{"formula": "BePO2F3", "sg": "I212121", "xc": "DFT (PBE)", "formation energy per atom [eV atom⁻¹]": -2.70}